Q: What does RPBE on rescaled rev-vdW-DF2 geometries give for N at a subsurface interstitial site of Ru(0001) (the most weakly bound atom of an adsorbed layer of 5.2 N atoms/nm² (3 per cell), with the others left on the surface, most stable site up to 2.15 Å deep) (remark: the same calculation in rev-vdW-DF2 missed its lab check on pure metals)?
A: The energy referenced to nitrogen adsorbed on the surface is 1.90 eV.

Q: What does BEEF-vdW on rescaled rev-vdW-DF2 geometries give for N at a subsurface interstitial site of W(110) (the most weakly bound atom of an adsorbed layer of 5.3 N atoms/nm² (3 per cell), with the others left on the surface, most stable site 2.15 to 4.3 Å deep) (remark: the same calculation in rev-vdW-DF2 missed its lab check on pure metals)?
A: The energy referenced to nitrogen adsorbed on the surface is 2.94 eV.

Task: estimate the RPBE on rescaled rev-vdW-DF2 geometries result for N absorbed interstitially just under the Al-terminated (001) surface of CuAl$_{2}$ (θ phase) (the most weakly bound atom of an adsorbed layer of 5.5 N atoms/nm² (4 per cell), with the others left on the surface, most stable site up to 2.15 Å deep) (remark: the same calculation in rev-vdW-DF2 missed its lab check on pure metals; a whole plane shifted sideways, so it may depend on the slab's size).
Answer: energy referenced to nitrogen adsorbed on the surface 0.78 eV

Q: What does RPBE on rescaled rev-vdW-DF2 geometries give for N at a subsurface interstitial site of Mo(110) (the most weakly bound atom of an adsorbed layer of 10.7 N atoms/nm² (6 per cell), with the others left on the surface, most stable site up to 2.15 Å deep) (remark: the same calculation in rev-vdW-DF2 missed its lab check on pure metals)?
A: The energy referenced to nitrogen adsorbed on the surface is -0.10 eV.

Task: estimate the RPBE on rescaled rev-vdW-DF2 geometries result for N at a subsurface interstitial site of Ir(111) (the most weakly bound atom of an adsorbed layer of 10.3 N atoms/nm² (6 per cell), with the others left on the surface, most stable site 2.15 to 4.3 Å deep) (remark: the same calculation in rev-vdW-DF2 missed its lab check on pure metals; reference state: metastable, as a structure with two adatoms bonded lies lower).
Answer: energy referenced to nitrogen adsorbed on the surface 1.63 eV